rev-vdW-DF2 predicts that monoclinic Ge₄SSe₃ (Pm, no. 6) (remark: doubtful) has a hole effective mass mh* harmonically averaged over directions of 0.487 m_0.
PBE+D3(BJ) gives hexagonal InGaTe₂ (P6̄m2, no. 187) a min. optical phonon freq. at Γ (imag. as negative) of 20.12 cm^-1.